- Ca2Pt3AgGa4 in P-4m2: r2SCAN field gradient Vzz (Ca) 1.42 ×10²¹ V/m², field gradient's asymmetry (Ca) 0.30, quadrupole coupling size (Ca) 1.40 MHz, highest NQR line (Ca) 0.297 MHz, field gradient Vzz (Ag) 8.24 ×10²¹ V/m², field gradient's asymmetry (Ag) 0.00
- SrPdAgSn2 in I-4m2: r2SCAN mean Bader basin volume (Sr) 20.6 Å³, mean Bader basin volume (Pd) 24.7 Å³, mean Bader basin volume (Ag) 23.3 Å³, mean Bader basin volume (Sn) 27.4 Å³
- Ti3Pd6Sn in P-1: r2SCAN net magnetic moment 0.00 μB per atom
- RbGdMgSe3 in Cmcm: r²SCAN+rVV10 electron density of states mass 16 m_e, effective density of conduction states at 300 K 1.5e+21 per cm³, distance to the next conduction band of its spin 0.00 eV, hole mass 1.9 m_e, hole density of states mass 3.3 m_e, effective density of valence states at 300 K 1.5e+20 per cm³